Ru (ruthenium) (P63/mmc), Al_Ru + N_i defect complex, 96 atoms in the defect-free supercell by DFT (r2SCAN) (remark: not checked against measurements; the interaction reaches far, so further shells and periodic images may matter) -> binding energy of the lowest-energy configuration found (positive = attractive) 0.410 eV
amorphous InGaZnO_x (In/Ga/Zn molar ratio 5/1/6), In atom (with a share of the trapped electrons; neighbours O at 2.12, 2.15 and 2.20 Å; nearest metal Zn at 2.60 Å; 1.27 Å from the defect) at an O vacancy (charge 0; the missing O was bonded to 1 In and 2 Zn; nearest metals In at 1.3 Å, Zn at 1.7 Å, Zn at 2.7 Å, Zn at 2.8 Å and Zn at 3.2 Å) by DFT (r2SCAN) (remark: such values missed their lab check, which had only other elements; a learned potential made the glass; includes a lasting rearrangement of the glass) -> ¹¹⁵In nuclear quadrupole coupling constant (C_Q) -308 MHz, asymmetry parameter η of the electric field gradient tensor 0.44
Ca-Ge codoped zincblende GaN with 25% and 25% of the cations replaced, respectively, fully relaxed, single Ga24Ca12Ge12N48 SQS by DFT (LDA) (remark: not checked against measurements) -> energy relative to the wurtzite phase 66.3 meV per formula unit
indium gallium oxide (amorphous, 1 In per 2 Ga), O atom (neighbours Ga at 1.88 Å (which has 5 O), Ga at 2.01 Å (6 O), In at 2.17 Å (6 O), In at 2.34 Å (6 O); 2.69 Å from the defect) at an O vacancy (charge +2; the missing O was bonded to 1 In and 2 Ga; nearest metals Ga at 2.1 Å, In at 2.1 Å, Ga at 2.2 Å, Ga at 2.6 Å and Ga at 3.4 Å), 1 eV broadening applied, energy calibrant: measured ZnO peak by r2SCAN with half a core hole (remark: such values missed their lab check; a learned potential made the glass) -> X-ray absorption onset E_onset at the O K edge (0.25 Mb criterion) 532.12 eV, centre of gravity of the oxygen K-edge X-ray absorption spectrum over 528–548 eV 539.02 eV, position of the 1st of 3 absorption peaks at the O K edge 535.2 eV, energy position of oxygen K-edge XANES peak 2 of 3 539.3 eV, energy position of peak 3 of 3 in the O K-edge absorption spectrum 541.7 eV
HfSiO4 (hafnium silicate) (I41/amd), nearest-neighbor Si_Hf–B_Si pair, charge -2, Cs symmetry, local vibrational mode: the 3rd highest of 3, in a phonon gap by HSE06 at r2SCAN's lattice (remark: its lab check passed, but had no case like this) -> harm. freq. 801 1/cm
alpha-quartz germania (P3121), Al_Ge center, charge 0, spin 1/2, about C1 symmetry, nucleus: Ge with 4 O at 1.71 to 1.75 Å, 3.48 Å from the atom with the most spin by hybrid DFT (HSE06) (remark: HSE06, which gave the structure, may spread the hole too far; the isotropic part lacks core polarization) -> smallest-magnitude principal value of the ⁷³Ge hyperfine tensor 0.73 MHz, ⁷³Ge hyperfine principal value A2 (ordered by magnitude) 0.89 MHz, principal component of A(⁷³Ge) with the largest absolute value 0.91 MHz
Si3H8* → SiH3SiH2SiH2* + H* on Ru/Si-terminated RuSi(110) (CsCl-type) with 12.3 O per nm² already adsorbed, slab area 0.97 × 10⁻¹⁴ cm² per cell by rev-vdW-DF2 (remark: this method missed its lab check on clean surfaces' barriers; the layer has a lower arrangement that the search missed; the surface itself rearranges; counts from the reactant's rearranged layer; the search may have missed a lower arrangement of the layer; may include a further rebuilding of the surface; any barrier to entering the layer is left out) -> apparent activation energy relative to the gas-phase reactant 0.09 eV
hydroxyl-terminated hexagonal La2O3(0001) with a surface OH density of 10.0 nm⁻², band of the Hf-O stretch of O bonded to Hf and three La (mixed with the La-O stretch of O bonded to Hf and three La; one mode per cell) at the reacting site before the step O-H* + O-HfCl3* → (O)2HfCl2* + HCl (earlier: HfCl4 binds at O-H and loses Cl as HCl), computational cell 1.2 nm² in area by DFT (PBEsol) (remark: one of several forms of this termination) -> mean bond length ⟨r⟩ of the stretching bonds 1.958 Å